DFT results

Within r²SCAN, a (0001) slab of Al<sub>2</sub>CaSi<sub>2</sub> [P-3m1, No. 164] is found to have an electron work function of 4.35 eV.
The (211) surface of HoGa [Pm-3m] was studied in r²SCAN, where its electron work function equals 3.15 eV.
Within r2SCAN+rVV10, CdRu<sub>2</sub>Lu<sub>3</sub> [P4/mmm, No. 123] (face: (0 0 1)) is found to have a γ_(001) for the most stable termination of 1.04 J/m^2 and a work function Φ of the (001) surface (lowest-energy termination) of 2.95 eV.
Within r²SCAN, the Co<sub>i</sub> defect in HfY<sub>2</sub>N<sub>3</sub> [Immm, No. 71] is found to have a ΔV on adding one Co atom of 17.0 Å³ and a change in the cell's net magnetic moment due to a single cobalt interstitial of 0.00 μB.
The (100) surface of Ag2HgSnTe2S2 [C2] (sites: 1) was studied in the study of adsorption in the RPA (on RPBE's orbitals and r2SCAN+rVV10's structures), where its E<sub>ads</sub>^RPA(CO) equals 0.11 eV.
Within r2SCAN+U, NaV2O5 [Pmmn] is found to have a largest atomic magnetic moment of 0.39 μB, a J<sub>s</sub> of 0.00 T and a min(E<sub>non</sub>-FM) − E<sub>FM</sub> of -8 meV per magnetic atom.
Within r²SCAN, a (001) slab of Co<sub>6</sub>Fe [I4/mmm, No. 139] is found to have a surface energy per unit area of 2.61 J/m^2.
Within HSE, Be<sub>2</sub>PH [R-3m, No. 166] is found to have an E<sub>f</sub> of -0.12 eV/atom.
A (112) slab of CuIr<sub>2</sub>Tm<sub>2</sub> [Immm, No. 71] was studied in r²SCAN, where its surface energy per unit area equals 1.53 J/m^2.
TcV<sub>8</sub> [I4/mmm, No. 139] was studied in r²SCAN, where its density ρ equals 7.01 g/cm³, its formation energy ΔE<sub>cp</sub> relative to the most competing phases equals 3 meV atom⁻¹, its cohesive energy E<sub>c</sub> equals 4.99 eV/atom and its total DOS at the Fermi energy equals 1.26 per eV per atom.
Within r2SCAN, against HSE06's band edges, the N<sub>O</sub> defect in Li<sub>2</sub>O [Pnma, No. 62] is found to have a depth of the donor charge transition level from the CBM of 6.11 eV, a distance of the deepest charge transition level from the closer band edge of 2.66 eV, an acceptor level position above E<sub>v</sub> of 2.66 eV, a classical barrier for nonradiative carrier capture of 2.69 eV and an acceptor-related emission peak energy of 3.62 eV.
The (100) surface of HfMoTc [Imma] was studied in r²SCAN, where its surface energy per unit area equals 2.83 J/m^2.
Within r2SCAN+rVV10, Zn<sub>4</sub>Ba<sub>9</sub>N [I4/m, No. 87] is found to have a V/N of 37.8 Å³ per atom.
A (0001) slab of HfLi<sub>2</sub>I<sub>6</sub> [R-3, No. 148] was studied in r2SCAN+D4, where its surface energy per unit area equals 0.07 J/m^2.
Within derived from HSE06, and from the study of self-trapping (r2SCAN, with the carrier's self-interaction removed), with any spin-orbit correction, columbite Nb<sub>2</sub>CaO<sub>6</sub> is found to have a calculated energy gap, corrected for any spin-orbit coupling, minus the depth of the self-trapped electron state below the CBM of 3.85 eV.
Y<sub>4</sub>SiC<sub>2</sub> [Cmcm, No. 63] was studied in r2SCAN+rVV10, where its density ρ equals 4.77 g/cm³, its formation energy ΔE<sub>cp</sub> relative to the most competing phases equals 32 meV atom⁻¹, its cohesive energy E<sub>c</sub> equals 5.94 eV/atom and its total DOS at the Fermi energy equals 0.29 per eV per atom.